Within r²SCAN, an Y substitutional on Nb in Nb2N [P-31m] (remark: not checked against measurements) is found to have a solution energy of Y relative to bulk Y and bulk Nb of 0.48 eV.